Calculated properties

| Compound | System | Theory | Remark | Result |
|---|---|---|---|---|
| amorphous InGaZnO4 | O atom (bonded to 1 In, 1 Ga and 1 Zn; 3.09 Å from the defect) at an O vacancy holding one H (charge +1; as H on metal; the missing O was bonded to 2 In and 2 Zn; nearest metals Zn at 1.9 Å, In at 2.0 Å, In at 2.4 Å, Zn at 2.5 Å and Zn at 3.8 Å) | r2SCAN | such values missed their lab check; a learned potential made the glass | C_Q(¹⁷O) 5.23 MHz; EFG asymmetry parameter η 0.77 |
| amorphous In-Ga-Zn oxide (In:Ga:Zn = 3:1:2) | O atom (bonded to 2 In and 2 Zn; 3.52 Å from the defect) at interstitial H (charge -1; as a hydroxyl; nearest metals Ga at 2.4 Å, In at 2.6 Å, In at 2.7 Å, Zn at 3.3 Å and In at 3.6 Å) | HSE06 on r2SCAN geometries | such values missed their lab check; a learned potential made the glass; it may ionize in a larger cell; metals trap two of the electrons, and in HSE06 such forms are almost never as stable as charge +1 | C_Q(¹⁷O) 4.14 MHz |